According to transition-state theory on optB88-vdW//r2SCAN+rVV10, the reaction [C6H5O3P]H* + Ru(EtCp)2 → [C6H5O3P]Ru(EtCp)* + EtCpH (Ru(EtCp)2 = bis(ethylcyclopentadienyl)ruthenium) at a full inhibitor layer of phenylphosphonic acid (bound by PhPO3H2 → PC6H6O3* + ½ H2; 4.5 per nm²), less one molecule per cell, on bare (100) face of TiN (10 Pa gas pressure, 1.78 nm² cell) (remark: not checked against measurements; a higher saddle may lie on the way; no saddle was found; the products lie above the transition state; with estimated vibrations) has a log10 of the reactive uptake coefficient at 250 °C of -22.4.